With RPBE on rescaled rev-vdW-DF2 geometries, we obtain for outward diffusive transport of boron at the stepped (10-15)-oriented Ru surface (1.0 B atoms/nm², from its most stable site up to 2.15 Å deep to that on the surface) (remark: not checked against measurements; the highest saddle may be that of a move along the surface; the saddle leads to a state with a displaced host atom) an E_a (overall, without ZPE) of 0.74 eV.
Calculations on gas-phase ligand exchange between SiBr2(CH3)2 and Al(CH3)3 to form SiBr(CH3)3 and Al(CH3)2Br with PBE0-D3(BJ)//ωB97X-D3(BJ) (remark: not checked against measurements) yield a reaction enthalpy ΔH_r (298 K) of -79.8 kJ/mol.
With r²SCAN+rVV10, we obtain for a freestanding HfO2 membrane with (010) faces and 6 cation layers, derived from the polar oIII polymorph (Pca2_1) (polar axis c, 2×1 cell, bare, doped with 2 Gd for Hf and 1 O vacancy per 53 Å² cell, dopants in the middle layers) (remark: not checked against measurements; includes the doped film's leaving its phase) an average effective coordination number (ECN) of gadolinium atoms of 6.9, a mean Gd bond distance of 2.296 Å, a ⟨q_Bader⟩ of Gd of 2.10 e, a shortest interatomic distance d(Gd–Gd) of 3.54 Å, a minimum distance between Gd and the oxygen vacancy of 2.18 Å and an average change in bond vectors far from the dopants of 0.28 Å.
With HISS, we obtain for a boron atom occupying a germanium lattice site in alpha-quartz germanium oxide (P3121, No. 152) (net spin 2 μB at charge +1 and 1 μB at charge 0, in a metastable form at charge +1) (remark: the same atoms are lower as another defect; from an extrapolated curve; such barriers missed their lab check, and real ones can be far lower) a ΔE_b for electron capture, q = +1 (classical, from potential energy curves along the configuration coordinate) of 2.44 eV, a classical hole-capture energy barrier from the crossing of the configuration-coordinate curves, initial charge 0 of 0.06 eV and a Marcus-theory energy barrier to hole capture, initial charge 0 of 0.08 eV.
Calculations on the band of the Si-O stretch of OH bonded to Si (mixed with the bend of OH bonded to Si; motion of the slab's own bonds; the lower in wavenumber of 2 such; 2 modes per cell) at the reacting site before the step O-SiMe3* + SiH2Cl2 → O-SiH2Cl* + SiMe3Cl (earlier: SiMe3(NMe2) binds at O-H and loses NMe2 as HNMe2) on α-cristobalite SiO2(101) surface with 4.9 single silanol groups per nm² (1.6 nm² cell) with r²SCAN+rVV10 (remark: such values missed their lab check in r2SCAN+rVV10) yield a harmonic wavenumber of the lowest mode in the band of 892 cm⁻¹, a harmonic wavenumber of the highest mode in the band of 910 cm⁻¹, a harmonic infrared absorption frequency for surface-normal polarisation of 907 cm⁻¹ and a harmonic frequency for in-plane polarization of 897 cm⁻¹.
Calculations on the reaction CH3* + H* → CH2* + H2(g) (elimination from an adsorbed fragment; the group's H leaves with the other site's H) at two neighbouring atoms of a step's edge (C-CH3 and C-H) on bilayer-stepped 4H-SiC(0001), otherwise H-saturated (2.62 nm² cell) with transition-state theory on rev-vdW-DF2//r²SCAN+rVV10 (remark: not checked against measurements; a lower path may exist; the saddle may be that of another motion) yield a log10 of k in 1/s for the activated step at a temperature of 1100 °C of 2.2, a log10 of k in 1/s for the activated step at a temperature of 1350 °C of 4.3 and a log10 of k in 1/s for the activated step at a temperature of 1600 °C of 5.9.
With HSE06 on r²SCAN+rVV10 geometries, we obtain for Ca/Ti co-substituted wurtzite AlN with cation-site fractions of 16.7% Ca and 16.7% Ti ((0001) film at 0% biaxial strain, one quasi-random Al32Ca8Ti8N48 cell, lowest unconstrained path found for polarization reversal in 48 formula units) a calculated energy band gap (at the transition state) of 2.74 eV.
Calculations on anatase TiO2 with 1 Mg for Ti and 1 W for Ti in 16 formula units (lowest arrangement found, stress-free, space group Pmm2, the ideal anatase cell's axes a ≤ b) with r²SCAN+rVV10 (remark: this method missed its lab check) yield a frequency of the a-polarised soft phonon of 130 cm⁻¹, a polar soft-mode frequency ω_SM along b of 233 cm⁻¹, a frequency of the c-polarised soft phonon of 328 cm⁻¹, a proportion of the ionic dielectric response along a arising from the soft phonon of 0.13, a b-axis soft-mode contribution normalized to the b-axis ionic dielectric constant of 0.11 and a fraction of the c-axis ionic permittivity due to the soft mode of 0.66.
Calculations on a freestanding nanowire (growth direction [10-10], diameter 0.99 nm) of trigonal Cu2Al3 (P-3m1, No. 164) (38 atoms per repeat, as Al22Cu16, 300 K, current along the wire) with PBEsol on rescaled r²SCAN geometries (remark: not checked against measurements; run without spin, though it may be magnetic) yield a ballistic conductance of 5.40 G₀, a specific ballistic conductance G_b/A of 0.539 ×10¹⁵ S/m², a Sharvin conductance per unit area relative to the bulk value of 0.911 and an electrical conductivity normalized to the bulk value for the same constant relaxation time of 0.281.
With TASK on r²SCAN geometries, we obtain for Si3Ge (space group P-4m2) in which Mn replaces 6.25% of the Ge atoms (7.5×10²⁰ cm⁻³) (ordered alloy, periodic array of neutral dopants, at the undoped r2SCAN lattice, no spin-orbit coupling) (remark: not checked against measurements; its carriers are neither clearly free nor bound; the valence band edge is ill-defined) a calculated ⟨E⟩ − E_v of the majority-spin impurity band in the bandgap of 0.34 eV, a calculated minimum energy E_min of the impurity-derived majority-spin gap states (vs. VBM) of 0.12 eV, a calculated E_top − E_VBM of the majority-spin in-gap impurity band of 0.65 eV, an electron occupancy of the in-gap impurity band in the majority-spin channel of 3 %, a proportion of the impurity-induced majority-spin gap states residing on manganese of 24 % and a degree of localisation of the majority-spin in-gap impurity band on the atoms neighbouring Mn of 25 %.
With rev-vdW-DF2, we obtain for a vertical stack of monolayer PtSe2 (top) and polar monolayer CuInP2Se6 (bottom) (√3×√3 on 1×1 cells, rotated by 30°, the polar layer strained to fit, as the polar layer's dipole switches from away from PtSe2 to toward it) (remark: not checked against measurements; sensitive to the choice of valence shells) an energy change per unit area of -0.56 meV/Å^2.
With r2SCAN, we obtain for a Zn atom (bonded to 4 O; 2.80 Å from the defect) at interstitial H (charge -1; as a hydroxyl; nearest metals Zn at 2.6 Å, In at 2.7 Å, Ga at 2.8 Å, Zn at 2.8 Å and In at 2.8 Å) in amorphous In-Ga-Zn oxide (In:Ga:Zn = 5:1:6) (remark: not checked against measurements; a learned potential made the glass; it may ionize in a larger cell; metals trap two of the electrons, and in HSE06 such forms are almost never as stable as charge +1; without the cell's charged background, about 0.2 eV higher per unit of positive charge; with the core hole its sign may differ) an initial-state Zn 1s core-level binding energy shift relative to the Zn average in the defect-free film of 0.78 eV and an initial-state chemical shift of the Zn 1s XPS binding energy from the same atom's defect-free value of 0.17 eV.